CuGeF6 in R-3 by DFT (r2SCAN) → spin polarization around the Fermi energy -100 %, largest on-site spin moment 0.814 Bohr magnetons
Magnéli phase V9O17, biaxial ε∥ = -0.75%, (001) plane by DFT (r2SCAN) → spin polarization around the Fermi energy 99.74 %, average in-plane normal stress (+ tensile, − compressive) -3.330 GPa